Calculated properties

* cubic Ag-Co compound AgCo3 (#221), (111) facet, 6.4 Å film: PBE electronic DOS in a window of about ±0.2 eV centered on the Fermi energy 0.945 states/eV per atom, spin polarization near E_F -75.84 %, largest on-site spin moment 1.841 μ_B
* rhombohedral cadmium tin antimonide CdSnSb2 (#160): PBEsol V/N 34.3 A^3/atom